Computed values

Compound; Symmetry; Case; Theory; Remark; Result
AlN; P63mc; wurtzite structure, in compression along [10-10], other stresses relaxed; r²SCAN; -; "deformation energy (0.8% compressive strain) 0.7 meV per atom; deformation energy (2% compressive strain) 4.6 meV per atom; deformation energy (4% compressive strain) 18.4 meV per atom; deformation energy (6% compressive strain) 41.3 meV per atom; deformation energy (8% compressive strain) 72.7 meV per atom; deformation energy (10% compressive strain) 111.9 meV per atom"
polar orthorhombic (Pca21) ZrO2 with Al on 6.25% of the cation sites, Ga on 6.25% of the cation sites and compensating vacancies on 3.12% of the O sites; -; stress-free, one quasi-random Zr28Al2Ga2O62 cell; r²SCAN; "not checked against measurements; the polar phase is strongly distorted"; ⟨ε∞⟩ 4.79